First-principles data

Formula, Space group, Theory, Result
Rb4CaU3O12, Im-3m, r²SCAN, Bader volume averaged over Rb sites 22.7 Å³; Bader volume averaged over Ca sites 12.3 Å³; Bader volume averaged over U sites 14.2 Å³; Bader volume averaged over O sites 15.1 Å³
Y4Rh2Pd, I-42d, r²SCAN, imaginary part of the interband dielectric function at 0.5 eV 63; imaginary part of the interband dielectric function at 0.75 eV 46; imaginary part of the interband dielectric function at 1 eV 29; imaginary part of the interband dielectric function at 1.25 eV 30; imaginary part of the interband dielectric function at 1.5 eV 26; imaginary part of the interband dielectric function at 2 eV 25
InI2, "Pnna, orthorhombic", r2SCAN+rVV10, "hole effective mass along c 0.90 mₑ; m*h,a 2.4 mₑ; effective hole mass parallel to b 8.9 mₑ"
C4H12F2Ga2N2O8P2, "P-1, triclinic", r2SCAN+rVV10, mean Bader charge on fluorine atoms -0.77 e